{"compound": "ScCu₂Si₂", "space_group": "I4/mmm, no. 139", "method": "r2SCAN+rVV10", "calculated density [g/cc]": 5.27, "signed distance to the hull of all other phases (positive above) [meV atom⁻¹]": -35, "cohesive energy per atom [eV per atom]": 4.96, "Fermi-level density of states [per eV per atom]": 0.20}
{"compound": "Pt₃Al₅Si", "space_group": "P4/nmm, no. 129", "method": "r2SCAN", "calculated density [g/cc]": 8.18, "signed distance to the hull of all other phases (positive above) [meV atom⁻¹]": 30, "cohesive energy per atom [eV per atom]": 5.30, "Fermi-level density of states [per eV per atom]": 0.37}
{"compound": "PtGeO₄", "space_group": "I4₁md, no. 109", "method": "r2SCAN", "calculated density [g/cc]": 9.08, "cohesive energy per atom [eV per atom]": 4.71}
{"compound": "NiAs-type baria", "method": "r2SCAN", "calculated density [g/cc]": 6.20, "signed distance to the hull of all other phases (positive above) [meV atom⁻¹]": 15, "cohesive energy per atom [eV per atom]": 5.18, "measured": "BaO (Fm-3m): cohesive energy = 5.09 eV per atom; BaO (halite, Fm-3m): density = 6.09 g/cm³ (calculated from molar volume)"}
{"compound": "W₂Re", "space_group": "P3̄m1, no. 164", "method": "r2SCAN", "calculated density [g/cc]": 19.75, "signed distance to the hull of all other phases (positive above) [meV atom⁻¹]": 71, "cohesive energy per atom [eV per atom]": 7.76, "Fermi-level density of states [per eV per atom]": 0.71}
{"compound": "TbRu₂P₂", "space_group": "I4/mmm, no. 139", "method": "r2SCAN", "calculated density [g/cc]": 9.01, "signed distance to the hull of all other phases (positive above) [meV atom⁻¹]": -31, "Fermi-level density of states [per eV per atom]": 0.37}
{"compound": "RuP₃", "space_group": "Pnma, no. 62", "method": "r2SCAN", "calculated density [g/cc]": 5.16, "signed distance to the hull of all other phases (positive above) [meV atom⁻¹]": 113, "cohesive energy per atom [eV per atom]": 4.61, "Fermi-level density of states [per eV per atom]": 0.50}
{"compound": "Ca3HgC2", "space_group": "P4/mmm", "method": "r2SCAN", "calculated density [g/cc]": 4.18, "cohesive energy per atom [eV per atom]": 3.96, "Fermi-level density of states [per eV per atom]": 0.48}
{"compound": "wurtzite-derived zinc antimony nitride", "space_group": "Cmc2₁, no. 36", "method": "r2SCAN+rVV10", "calculated density [g/cc]": 6.37, "signed distance to the hull of all other phases (positive above) [meV atom⁻¹]": 31, "cohesive energy per atom [eV per atom]": 3.45}
{"compound": "NaPt₄In₄", "space_group": "R3̄m, no. 166", "method": "r2SCAN", "calculated density [g/cc]": 12.27, "signed distance to the hull of all other phases (positive above) [meV atom⁻¹]": 96, "cohesive energy per atom [eV per atom]": 4.21, "Fermi-level density of states [per eV per atom]": 0.39}
{"compound": "D022 niobium trialuminide", "space_group": "I4/mmm, no. 139", "method": "r2SCAN", "calculated density [g/cc]": 4.59, "signed distance to the hull of all other phases (positive above) [meV atom⁻¹]": -79, "cohesive energy per atom [eV per atom]": 4.79, "Fermi-level density of states [per eV per atom]": 0.13, "measured": "NbAl3 (DO22, I4/mmm): density = 4.5 g/cm³ (approximate)"}
{"compound": "Hg3CrO6", "space_group": "R3m", "system": "no spin", "method": "r2SCAN+rVV10", "calculated density [g/cc]": 8.23, "cohesive energy per atom [eV per atom]": 3.28}
{"compound": "stibiocolumbite (NbSbO₄)", "method": "r2SCAN", "calculated density [g/cc]": 5.67, "signed distance to the hull of all other phases (positive above) [meV atom⁻¹]": -32, "cohesive energy per atom [eV per atom]": 5.69, "measured": "density = 5.68 g/cm³ (stibiocolumbite, calculated from unit cell, X-ray)"}
{"compound": "RbCa₄P₃", "space_group": "R3̄m, no. 166", "method": "r2SCAN+rVV10", "calculated density [g/cc]": 2.27, "signed distance to the hull of all other phases (positive above) [meV atom⁻¹]": 118, "cohesive energy per atom [eV per atom]": 3.62}
{"compound": "LaLuS₃", "space_group": "Cmcm, no. 63", "method": "r2SCAN", "calculated density [g/cc]": 5.76, "signed distance to the hull of all other phases (positive above) [meV atom⁻¹]": -10, "cohesive energy per atom [eV per atom]": 5.87}
{"compound": "cadmium monouranate", "space_group": "Cmmm, no. 65", "method": "r2SCAN", "calculated density [g/cc]": 8.05, "signed distance to the hull of all other phases (positive above) [meV atom⁻¹]": -56, "cohesive energy per atom [eV per atom]": 5.64}
{"compound": "Mo2Zn9Al3", "space_group": "P-3m1", "method": "r2SCAN", "calculated density [g/cc]": 6.45, "signed distance to the hull of all other phases (positive above) [meV atom⁻¹]": 23, "cohesive energy per atom [eV per atom]": 2.64, "Fermi-level density of states [per eV per atom]": 0.26}
{"compound": "2H-gallium monophosphide", "method": "r2SCAN", "calculated density [g/cc]": 4.13, "signed distance to the hull of all other phases (positive above) [meV atom⁻¹]": 10, "cohesive energy per atom [eV per atom]": 3.63, "measured": "GaP (cubic -43m, F-43m): density = 4130 kg/m³; GaP (sphalerite, F-43m): cohesive energy = 168.8 kcal/mol (heat of atomization from formation and evaporation heats)"}
{"compound": "Na4UO5", "space_group": "I4/m", "method": "r2SCAN", "calculated density [g/cc]": 5.24, "signed distance to the hull of all other phases (positive above) [meV atom⁻¹]": -64, "cohesive energy per atom [eV per atom]": 4.93}
{"compound": "Cs₂NaAsO₄", "space_group": "P2₁/m, no. 11", "method": "r2SCAN", "calculated density [g/cc]": 4.60, "signed distance to the hull of all other phases (positive above) [meV atom⁻¹]": -24, "cohesive energy per atom [eV per atom]": 3.97}
{"compound": "NaBaC8", "space_group": "Pmmm", "method": "r2SCAN+rVV10", "calculated density [g/cc]": 3.72, "cohesive energy per atom [eV per atom]": 6.51, "Fermi-level density of states [per eV per atom]": 0.271}
{"compound": "NaIn2AlF6", "space_group": "Fm-3m", "method": "r2SCAN+rVV10", "calculated density [g/cc]": 4.67, "signed distance to the hull of all other phases (positive above) [meV atom⁻¹]": 51, "cohesive energy per atom [eV per atom]": 4.44}
{"compound": "hafnium molybdate", "space_group": "I4̄m2, no. 119", "method": "r2SCAN", "calculated density [g/cc]": 5.36, "signed distance to the hull of all other phases (positive above) [meV atom⁻¹]": 134, "cohesive energy per atom [eV per atom]": 6.09}
{"compound": "MgAu₂Sn", "space_group": "P4/mmm, no. 123", "method": "r2SCAN", "calculated density [g/cc]": 11.45, "cohesive energy per atom [eV per atom]": 3.25, "Fermi-level density of states [per eV per atom]": 0.314}